DFT results

1. R-type WS₂ homobilayer with AbA BcB stacking, -2% in-plane biaxial strain, sites labeled bottom to top, uppercase for anions and lowercase for cations: r2SCAN+rVV10 (remark: not checked against measurements) areal density of electrons transferred from the bottom to the top layer 1.43 ×10¹² cm⁻²
2. H-terminated Si(100)-(2×1), one H per surface dimer atom, reaction Si-H* + HfCl4 → Si-HfCl3* + HCl, supercell area of 1.18 nm²: optB88-vdW//r2SCAN+rVV10 (remark: not checked against measurements) adsorbed-product state energy with respect to the isolated reactants 0.92 eV, reaction energy from the separated reactants to the separated products 1.30 eV, energy cost of desorbing the volatile by-product 0.39 eV
3. Ruddlesden-Popper Sr2ZrO4, (001) film at 0% biaxial strain, space group P42/ncm: r2SCAN+rVV10 (remark: not checked against measurements) O contribution to the valence band maximum 0.94, Sr contribution to the valence band maximum 0.05, fractional contribution of zirconium to the conduction band edge 0.83, fractional contribution of strontium to the conduction band edge 0.14
4. the reaction Al(N(CH3)2)(CH3)* → Al(N(CH3)2)* + CH3* on Mo(321): optB88-vdW//rev-vdW-DF2 (remark: the same calculation in rev-vdW-DF2 missed its lab check) activation barrier relative to the adsorbed reactant 0.18 eV
5. Nd-doped polar orthorhombic HfO₂ (Pca2₁) with Nd on 6.25% of cation sites and charge-compensating vacancies on 1.56% of O sites, (111) film, -2% biaxial strain, one Hf₃₀Nd₂O₆₃ SQS: r2SCAN (remark: not checked against measurements) lattice constant a 5.227 Å, b-axis length 5.030 Å, lattice parameter c 5.088 Å
6. TiN(111), with a full layer of O in the places of the next N, and H on one O in three, reaction O-H* + AlMe2(OiPr) → O-AlMe(OiPr)* + CH4 (AlMe2(OiPr) = isopropoxodimethylaluminium), 0.93 nm² cell, gas at 10 Pa: transition-state theory on optB88-vdW//r2SCAN+rVV10 (remark: r2SCAN+rVV10 missed its lab check on sticking probabilities) log10 of the net rate per site in s⁻¹ at 150 °C, ignoring competing reactions 4.4, log10 of the net rate per site in s⁻¹ at 250 °C, ignoring competing reactions 4.3, log10 of the net rate per site in s⁻¹ at 350 °C, ignoring competing reactions 4.3, log10 of the net rate per site in s⁻¹ at 450 °C, ignoring competing reactions 4.3
7. adsorbate-free Cu(111), band of the in-plane vibration of H bonded to three Cu (the lower in wavenumber of 2 such; one mode per cell) at the reacting site after the step aniline → NHPh* + H* (aniline dissociates at a bond to H), simulation cell of 0.9 nm²: rev-vdW-DF2 (remark: not checked against measurements; the product may have lower forms) infrared intensity I⊥ (per cell, field perpendicular to the surface plane) 0.1 km/mol
8. amorphous InZnO_x (In/Zn = 2/1), 13 non-hydroxyl O atoms (those within 4 Å of the defect) at interstitial H (charge +1; as a hydroxyl; nearest metals Zn at 2.7 Å, In at 2.7 Å, In at 2.9 Å, Zn at 3.0 Å and In at 3.2 Å): r2SCAN (remark: not checked against measurements; a learned potential made the glass; without the cell's charged background, about 0.2 eV higher per unit of positive charge) average initial-state O 1s BE shift vs. the same atoms in the defect-free cell -0.06 eV
9. bond cleavage in C₂H₄* yielding CH₂CH* + H* on ε-TaN(101̄1) terminated by N atoms: harmonic transition-state theory on RPBE//rev-vdW-DF2 log10 kf(200 °C) in s⁻¹ 5.7, log10 kf(300 °C) in s⁻¹ 6.9, log10 kf(400 °C) in s⁻¹ 7.8, log10(k_rev/s⁻¹) at 300 °C, per site at unit coverages 5.0, log10 of the reaction probability per gas-surface collision at 300 °C 0.0
10. single gallium atom on free-standing graphene with a V2(555-777) defect: rev-vdW-DF2 on r2SCAN+rVV10 geometries (remark: the same calculation in r2SCAN+rVV10 missed its lab check) E_ads at the most favorable site, referenced to the isolated atom, positive for binding 2.34 eV, relative energy of the permeation transition state (reference: isolated atom) 3.23 eV, energy at the most stable site relative to an adatom on the pristine sheet -1.32 eV, energy difference between the penetration transition state and an adatom on the pristine sheet, positive if the transition state is higher 4.24 eV
11. transition state of the gas-phase reaction Ru(EtCp)(dmpd) + Si(OH)4 → Ru(OSi(OH)3)(EtCp) + Hdmpd, singlet path; second reactant: a molecular model of a silanol, in a model with no Si-H; surface modeled: silica; Hdmpd: 2,4-dimethyl-1,3-pentadiene, dmpd: 2,4-dimethylpentadienyl: ωB97X-D3(BJ) breaking Ru–C bond length 2.12 Å, Mayer bond order for the Ru-C bond being cleaved 1.93, breaking H–O bond length 1.22 Å, Mayer bond order for the H-O bond being cleaved 0.38, distance between the Ru and O atoms of the bond being made 2.14 Å, Mayer bond order of the forming Ru-O bond 0.32
12. hexagonal Ti in #194, nitrogen interstitial at the I2 intrinsic stacking fault on the (0001) plane: r2SCAN (remark: not checked against measurements) ΔE_seg, most favourable site in the fault, negative values favouring segregation -0.106 eV
13. amorphous InGaZnO₄, O atom (bonded to 1 In, 1 Ga and 2 Zn; 3.97 Å from the defect) at an O vacancy holding two H (charge 0; as two H on metals; the missing O was bonded to 2 In and 1 Zn; nearest metals In at 2.0 Å, In at 2.4 Å, Zn at 3.2 Å, Ga at 3.3 Å and Ga at 3.6 Å): r2SCAN (remark: not checked against measurements; a learned potential made the glass; with the core hole its sign may differ) initial-state oxygen 1s core-electron binding energy minus its mean value in the film without defects -0.03 eV, initial-state contribution to the O 1s binding energy shift, referenced to the same atom with no defect present -0.04 eV
14. complex formed between MoO₂Br₂ and C₆H₅OH in the gas phase before they react to yield MoO₂(OC₆H₅)Br and HBr, singlet; second reactant: a molecular model of a phenolic hydroxyl; surface modeled: an oxidised carbon mask, or a resist: ωB97X-D3(BJ) entropy minus the summed entropies of the isolated reactants, all at 1 bar and 298 K -165.5 J/(mol K), Hirshfeld charge of the first reactant fragment -0.12 e
15. a-In–Ga–Zn–O with cation ratio In:Ga:Zn = 2:1:2, O atom (of a hydroxyl; neighbours In at 2.12 Å (which has 6 O), Zn at 2.15 Å (5 O), In at 2.34 Å (6 O); H at 1.005 Å; 1.0 Å from the defect) at interstitial H (charge +1; as a hydroxyl; nearest metals In at 2.5 Å, In at 2.7 Å, In at 2.8 Å, Zn at 2.8 Å and In at 2.9 Å): r2SCAN (remark: not checked against measurements; a learned potential made the glass; includes a lasting rearrangement of the glass; without the cell's charged background, about 0.2 eV higher per unit of positive charge; with the core hole its sign may differ) initial-state oxygen 1s core-electron binding energy minus its mean value in the film without defects 0.42 eV, initial-state contribution to the O 1s binding energy shift, referenced to the same atom with no defect present 0.84 eV
16. a free-standing (011) film of 8 cation layers cut from monoclinic (P21/c) Hf0.5Zr0.5O2, Hf and Zr in alternate planes, at -1.5% biaxial strain, bare: r2SCAN+rVV10 (remark: not checked against measurements; the k-mesh can miss a band edge) ionization energy (IE) on the side with the higher vacuum energy 7.10 eV, ionisation energy I measured to the lower of the slab's two vacuum levels 6.97 eV, EA (higher-vacuum-level surface) 2.81 eV, electron affinity of the surface with the lower vacuum level 2.69 eV, calculated bandgap (counting any surface states) 4.28 eV